With MACE-MPA-0 (machine-learned potential), we obtain for Pb substituting for As in BaRu2AsP [I4mm] (1 in 5) a substitution energy of 2.24 eV. Calculations on Se substituting for B (site 1 of 2) in β-MoB2 [R-3m] (1 in 16) with hybrid DFT (HSE06) yield a substitution energy of 3.37 eV. With hybrid DFT (HSE06), we obtain for Ta_Nb (site 2 of 2) in trigonal TiNb₂SiC₄ [P3m1] (1 in 8) (remark: doubtful: it includes the strain energy of another functional's geometry) a substitution energy of -0.16 eV. Calculations on Pt_Cu in tetragonal Cu₂SrO₄ [I4₁/a] (1 in 8) with DFT (r2SCAN) yield a substitution energy of 0.22 eV. With OFR2, we obtain for Ge_Al in cubic AlPtNb₆ [Pm3̄] (1 in 4) (remark: doubtful: it includes the strain energy of another functional's geometry) a substitution energy of -0.11 eV. With DFT (r2SCAN), we obtain for Ga_Zn in hexagonal ZnNb₄C₂P [P6̄m2] (1 in 4) a substitution energy of -0.73 eV. Calculations on Br_O in hexagonal Zr₃O [P6₃22] (1 in 6) with r2SCAN+rVV10 yield a substitution energy of 5.91 eV. Calculations on K substituting for Cs in CsRbH2 [P4/mmm] (1 in 8) with DFT-LDA (remark: doubtful: it includes the strain energy of another functional's geometry) yield a substitution energy of 0.17 eV. With MACE-MPA-0 (machine-learned potential), we obtain for Br substituting for O in cubic ReO3 [Pm-3m] (1 in 24) a substitution energy of 4.03 eV. With MACE-MPA-0 (machine-learned potential), we obtain for Pt_Sn in diamond cubic tin (1 in 32) a substitution energy of -0.30 eV. With DFT (r2SCAN), we obtain for Pb_Sn (6-fold site) in hexagonal Sn₆V₆Gd [P6/mmm] (1 in 18) a substitution energy of 0.77 eV. Calculations on La_Nb in 2H-niobium disulfide (1 in 8) with r2SCAN+D3(BJ) (remark: doubtful: it includes the strain energy of another functional's geometry) yield a substitution energy of 0.86 eV. Calculations on P_S (next to 1 Cu, 1 Hf and 2 Sc) in orthorhombic HfCuScS₄ [Imma] (1 in 16) with r2SCAN+D3(BJ) yield a substitution energy of 2.73 eV. Calculations on Cl_Se in monoclinic SnHgAg₂S₂Se₂ [C2] (1 in 8) with DFT (PBEsol) yield a substitution energy of -0.12 eV. Calculations on Pb substituting for Ta in Ta2WMo2Si3 [C2/c] (1 in 8) with hybrid DFT (HSE06) (remark: doubtful: the cell isn't fully relaxed) yield a substitution energy of 5.12 eV. With WC, we obtain for Sn_As (site 3 of 3) in monoclinic AlGa₂As₃ [Cc] (1 in 24) (remark: doubtful: it includes the strain energy of another functional's geometry) a substitution energy of 1.63 eV. With PET-OMat-S (machine-learned potential), we obtain for Sn substituting for Al (site 1 of 2) in Ba2Al3 [P-1] (1 in 18) a substitution energy of -0.57 eV. With hybrid DFT (HSE06), we obtain for W_Hf (3-fold site) in trigonal Hf₃Sc₂N₄ [P3̄m1] (1 in 12) a substitution energy of 1.37 eV. With DFT (PBEsol), we obtain for Br_S in rhombohedral VCu₃S₃Se [R3m] (1 in 12) a substitution energy of 1.14 eV. Calculations on Ni_Pb in alpha-lead(II) oxide (1 in 16) with hybrid DFT (HSE06) (remark: doubtful: it includes the strain energy of another functional's geometry) yield a substitution energy of -0.04 eV. With r2SCAN+D3(BJ)-ATM, we obtain for F substituting for O (site 3 of 6) in ZnIn2VO6 [P1] (1 in 18) (remark: doubtful: it includes the strain energy of another functional's geometry) a substitution energy of -0.75 eV. With DFT (r2SCAN), we obtain for Fe substituting for Ir in IrGe4 [P3121] (1 in 6) a substitution energy of 1.68 eV. With SevenNet-l3i5 (machine-learned potential), we obtain for Cu substituting for Mn in ScMnPd6 [P4/mmm] (1 in 4) a substitution energy of 0.72 eV. With PET-OMat-S (machine-learned potential), we obtain for Ag_Sn in trigonal GaSnTlF₆ [P3] (1 in 6) a substitution energy of 2.37 eV.